DFT results

| formula | system | method | remark | top optical phonon [cm-1] |
|---|---|---|---|---|
| spinel cadmium indium oxide | +2% biaxial strain in the (110) plane | DFT (PBEsol) | without LO-TO splitting | 563 |